DFT results

- CoAuSn (space group I4/mmm, no. 139): r2SCAN length of lattice vector a 4.056 angstrom, c 12.45 angstrom, density 12.15 g/cm3, average nearest-neighbour interatomic distance 2.657 angstrom, shortest Au nearest-neighbour distance 2.649 angstrom, d$_{max}$ from Au to its first coordination shell 2.868 angstrom
- Ba2Cu2HfS5 (space group C2/m): r2SCAN length of lattice vector a 13.67 angstrom, unit-cell parameter b 3.940 angstrom, c 9.187 angstrom, density 5.533 g/cm3, average nearest-neighbour interatomic distance 2.483 angstrom, interaxial angle β in the conventional cell 116.1 degrees
- Cd$_2$Hg$_2$S$_3$Se (space group Pm, no. 6), -1.5% biaxial strain in the (010) plane: HSE06 length of lattice vector a 5.886 angstrom, unit-cell parameter b 4.289 angstrom, c 8.316 angstrom, density 6.338 g/cm3, average nearest-neighbour interatomic distance 2.559 angstrom, shortest Cd nearest-neighbour distance 2.537 angstrom
- Ca2AuO2I (space group R-3m), -0.75% biaxial strain in the (10-10) plane: r2SCAN length of lattice vector a 3.894 angstrom, c 29.52 angstrom, density 5.642 g/cm3, average nearest-neighbour interatomic distance 2.318 angstrom, shortest O nearest-neighbour distance 2.013 angstrom, d$_{max}$ from O to its first coordination shell 2.013 angstrom
- Pb$_4$MgSe$_2$Te$_3$ (space group I4mm, no. 107): r2SCAN length of lattice vector a 4.467 angstrom, c 31.41 angstrom, density 7.387 g/cm3, average nearest-neighbour interatomic distance 3.004 angstrom
- CaRu$_2$S$_5$O (space group Cm, no. 8), +2% uniaxial strain along [100]: r2SCAN length of lattice vector a 6.437 angstrom, unit-cell parameter b 10.50 angstrom, c 4.474 angstrom, density 4.602 g/cm3, average nearest-neighbour interatomic distance 2.147 angstrom, shortest Ca nearest-neighbour distance 2.234 angstrom
- MnFe$_7$B$_8$ (space group Cm, no. 8): PBEsol length of lattice vector a 7.951 angstrom, unit-cell parameter b 5.894 angstrom, c 5.312 angstrom, density 7.102 g/cm3, average nearest-neighbour interatomic distance 1.954 angstrom, interaxial angle β in the conventional cell 90.02 degrees
- TiRu$_5$Al$_4$ (space group P4/mmm, no. 123), at 5 GPa: r2SCAN length of lattice vector a 2.988 angstrom, c 14.83 angstrom, density 8.291 g/cm3, average nearest-neighbour interatomic distance 2.577 angstrom, shortest Ti nearest-neighbour distance 2.601 angstrom, d$_{max}$ from Ti to its first coordination shell 2.601 angstrom
- PbZn$_4$Se$_5$ (space group I$\bar{4}$m2, no. 119): HSE06 length of lattice vector a 4.113 angstrom, c 30.58 angstrom, density 5.545 g/cm3, average nearest-neighbour interatomic distance 2.527 angstrom
- Ag$_2$In$_2$S$_3$Te (space group C2, no. 5): PBEsol length of lattice vector a 13.04 angstrom, unit-cell parameter b 5.906 angstrom, c 5.999 angstrom, density 5.373 g/cm3, average nearest-neighbour interatomic distance 2.528 angstrom, interaxial angle β in the conventional cell 116.5 degrees
- InFeIr$_2$ (space group Fm$\bar{3}$m, no. 225): PBEsol length of lattice vector a 6.203 angstrom, density 15.45 g/cm3, average nearest-neighbour interatomic distance 2.686 angstrom
- Hf$_2$Ni$_3$CuGa$_2$ (space group P3m1, no. 156), -1.5% uniaxial strain along [0001]: r2SCAN length of lattice vector a 4.085 angstrom, c 7.838 angstrom, density 10.79 g/cm3, average nearest-neighbour interatomic distance 2.484 angstrom, shortest Ni nearest-neighbour distance 2.410 angstrom, d$_{max}$ from Ni to its first coordination shell 2.728 angstrom
- WReS$_4$, sheet: r2SCAN (remark: doubtful) length of lattice vector a 3.233 angstrom
- Ga2GeO5 (space group Pnnm), at 5 GPa: r2SCAN length of lattice vector a 7.998 angstrom, unit-cell parameter b 8.207 angstrom, c 5.823 angstrom, density 5.076 g/cm3, average nearest-neighbour interatomic distance 1.799 angstrom, shortest Ga nearest-neighbour distance 1.875 angstrom [lab value: Ga2GeO5 (Pnnm) at ambient pressure: density 4.98 g/cm³]
- Pb$_3$Zn$_2$STe$_4$ (space group R3m, no. 160): r2SCAN length of lattice vector a 4.323 angstrom, c 57.75 angstrom, density 6.901 g/cm3, average nearest-neighbour interatomic distance 2.830 angstrom, shortest Zn nearest-neighbour distance 2.628 angstrom, d$_{max}$ from Zn to its first coordination shell 3.523 angstrom
- gamma''-NbNi$_3$: PBEsol length of lattice vector a 3.589 angstrom, c 7.385 angstrom, density 9.390 g/cm3, average nearest-neighbour interatomic distance 2.538 angstrom [lab value: a = 3.624, c = 7.406 Å (γ'' (body-centred tetragonal))]
- Hf$_2$ZrTiSi$_4$ (space group Pm, no. 6): r2SCAN length of lattice vector a 5.200 angstrom, unit-cell parameter b 3.742 angstrom, c 6.822 angstrom, density 7.610 g/cm3, average nearest-neighbour interatomic distance 2.556 angstrom, interaxial angle β in the conventional cell 90.56 degrees
- Co$_3$Ir$_2$Si$_5$ (space group C2/m, no. 12): r2SCAN length of lattice vector a 13.05 angstrom, unit-cell parameter b 3.612 angstrom, c 5.334 angstrom, density 9.779 g/cm3, average nearest-neighbour interatomic distance 2.315 angstrom, interaxial angle β in the conventional cell 108.6 degrees
- CH$_4$N$_2$O (space group Pnma, no. 62), at 2 GPa: HSE06+D3 (remark: doubtful: two programs disagree under rVV10) length of lattice vector a 7.036 angstrom, volume strain ε$_V$ -10.04 %
- VSn$_3$Se$_8$ (space group P$\bar{3}$m1, no. 164), -1.5% biaxial strain in the (0001) plane: rev-vdW-DF2 length of lattice vector a 3.731 angstrom, c 24.23 angstrom, density 5.907 g/cm3, average nearest-neighbour interatomic distance 2.674 angstrom, shortest Sn nearest-neighbour distance 2.710 angstrom, d$_{max}$ from Sn to its first coordination shell 2.711 angstrom
- Ta7Ru (space group I4/mmm): r2SCAN length of lattice vector a 4.606 angstrom, c 13.07 angstrom, density 16.38 g/cm3, average nearest-neighbour interatomic distance 2.804 angstrom
- Co$_4$ZnSi$_3$ (space group R3, no. 146), -0.8% biaxial strain in the (0001) plane: r2SCAN length of lattice vector a 6.179 angstrom, c 7.888 angstrom, density 7.360 g/cm3, average nearest-neighbour interatomic distance 2.272 angstrom, shortest Zn nearest-neighbour distance 2.389 angstrom, d$_{max}$ from Zn to its first coordination shell 2.717 angstrom
- BaSrY$_2$O$_5$ (space group P$\bar{1}$, no. 2): r2SCAN length of lattice vector a 6.471 angstrom, unit-cell parameter b 6.523 angstrom, c 8.190 angstrom, density 5.335 g/cm3, average nearest-neighbour interatomic distance 2.321 angstrom, shortest Y nearest-neighbour distance 2.211 angstrom
- Si$_5$Ge$_6$C (space group P3m1, no. 156), +0.75% uniaxial strain along [0001]: r2SCAN length of lattice vector a 3.824 angstrom, c 18.92 angstrom, density 4.075 g/cm3, average nearest-neighbour interatomic distance 2.299 angstrom, shortest C nearest-neighbour distance 2.011 angstrom, d$_{max}$ from C to its first coordination shell 2.011 angstrom